Compound	System	Method	Result
second intermediate of Si–Ge bond scission in Si(GeH3)(OH)F–GeH3 (SiGe cluster model) by aqueous F⁻	3 further explicit waters, etchant at 1 mol/L, associative path; at this point: with the bond broken and a new group on the center	B3LYP-D4/C-PCM	Si-Ge distance (bond to the leaving group) 4.441 Å
IM2 in aqueous OH⁻/N(CH3)4⁺ cleavage of the Si–Ge bond of the SiGe model cluster SiH(GeH3)(OH)–GeH3	3 further explicit waters, etchant at 1 mol/L, its parts already together, associative path; at this point: with the bond broken and a new group on the center	B3LYP-D4/C-PCM	Si-Ge distance (bond to the leaving group) 4.351 Å
second activated complex formed as water breaks the Si–Ge bond of Si(GeH3)(OH)2-GeH3 (a cluster mimicking SiGe) in an aqueous medium	4 further explicit waters, in pure water, associative path; at this point: Si-Ge breaks and H transfer	B3LYP-D4/C-PCM	Si-Ge distance (bond to the leaving group) 3.299 Å; magnitude of the imaginary frequency 426 cm-1